| Formula | Symmetry | System | Functional | Result |
|---|---|---|---|---|
| MnB$_2$GeO$_6$ | #148 | spins alternating (10-10) planes | HISS | magnetic moment 0.00 μ_B/atom |
| TbMnSb2 | P4/nmm | +2.4% biaxial strain in the (001) plane | DFT (PBEsol) | (001) out-of-plane strain -2.152 % |